First-principles data

Calculations on Sc2HfCu [P4/mmm] (uniaxially strained by -1% along [001]) with r2SCAN yield an electronic DOS in a window of about ±0.2 eV centered on the Fermi energy of 1.032 states/eV per atom, an average band velocity magnitude at E_F of 2.731 10⁵ m/s, a strain energy of 0.620 meV/atom and a σ (uniaxial, tension positive) of -0.860 GPa. With MACE-MPA-0 (machine-learned potential), we obtain for Sr2LaNbO6 [C2/m] a volume of 15.6 Å³/atom. Experiment gives TaB2 (P6/mmm) a resistivity of 14 μΩ cm. With r2SCAN, we obtain for TaB2 (tantalum diboride) [I4_1/amd] a room-temperature resistivity of 9.2 μΩ·cm. Calculations on In4AsPSb2 [Cm] (+1.2% shear strain between [010] and [100]) with r²SCAN0 yield a calculated direct gap E_g,dir of 1.228 eV, a strain energy of 0.318 meV/atom and a shear component of the stress tensor of 0.281 GPa. With r2SCAN, we obtain for BaLaRh2Ge2 [P4mm] a room-temperature resistivity of 77.0 μΩ·cm. Calculations on SnMoS2Se2 [P-6m2] with vdW-DF3-opt2 yield an enthalpy of formation of -0.42 eV per atom. Experiment gives AgInS2 (I-42d) a band gap of 1.9 eV (chalcopyrite, 298 K, low-temperature form). Calculations on tetragonal silver indium disulfide with HSE06 yield a calculated E_gap of 1.49 eV. Calculations on CaAg4Au [R3m] with PBEsol yield a volume of 19.2 Å³/atom. With PET-OMAD-S (machine-learned potential), we obtain for SrCu2Al3 [P6/mmm] (remark: without LO-TO splitting) a highest Γ-point phonon frequency of 369 cm^-1. With PBEsol, we obtain for PbClBr [P4/nmm] a calculated E_gap of 2.62 eV. With PBEsol+D3(BJ), we obtain for Na2SrO2 [P-3m1] a volume of 14.5 Å³/atom. Calculations on Sr4P2ClBr [P2/m] with WC yield a hole effective mass (harmonic mean over directions) of 0.806 m_e. With PBEsol, we obtain for CsNaCdSe2 [I-4m2] an enthalpy of formation of -0.94 eV per atom. With HSE06, we obtain for Y2ZnIn [Fm-3m] ((110) in-plane biaxial strain of +1%) a minimum optical phonon frequency ω_min at the Γ point (imaginary modes negative) of 107.3 cm^-1. Calculations on InGa3Al2Sb6 [Pmm2] with r2SCAN yield a ρ of 5.095 g/cc, a mean NN distance of 2.678 Å, a unit cell dimension a of 4.400 Å, a lattice parameter b of 13.21 Å, a c lattice constant of 6.217 Å and a mean bond length between the Sb site and its 4 nearest neighbours of 2.695 Å. Calculations on Al3GaP2As2 [Amm2] with HSE06 yield a calculated direct gap E_g,dir of 2.170 eV. With optB88-vdW, we obtain for Cs2ZnCl5 [P4/mmm] an enthalpy of formation of -1.73 eV per atom. With LAK, we obtain for SrPbSe2 [P4/mmm] an effective mass of electrons of 0.19 m_e. Calculations on FrInO2 [I-42d] (uniaxially strained by -2% along [100]) with r2SCAN yield a calculated direct gap E_g,dir of 2.296 eV. With PET-OMat-S (machine-learned potential), we obtain for Mg2Cd3Se3S2 [Cm] a bulk modulus of 48 GPa. Calculations on Pt2AuCu [P4/mmm] (lattice parameters set to Ni2AuCu values) with r2SCAN yield an electronic DOS in a window of about ±0.2 eV centered on the Fermi energy of 0.683 states/eV per atom and an average band velocity magnitude at E_F of 5.268 10⁵ m/s. Calculations on La3InS6 [R3] with SevenNet-0 (machine-learned potential) yield a c44 of 16.14 GPa, a Poisson's ratio (Voigt–Reuss–Hill average) of 0.382, a speed of sound (longitudinal, polycrystalline) of 4.266 km s⁻¹, a polycrystalline transverse sound velocity of 1.863 km s⁻¹ and a θ_D from elastic constants of 206.7 K. With PBEsol, we obtain for BeOsPb [I4mm] (remark: without LO-TO splitting) a highest Γ-point phonon frequency of 465 cm^-1. With optB88-vdW, we obtain for Ca2AgIn [P4/mmm] an electronic DOS in a window of about ±0.2 eV centered on the Fermi energy of 0.678 states/eV per atom.